DFT results

- triclinic NaC10NF14 (P-1): r2SCAN net moment 0.00 μB per atom
- monoclinic InNi2Ge (P2_1/m): r2SCAN net moment 0.00 μB per atom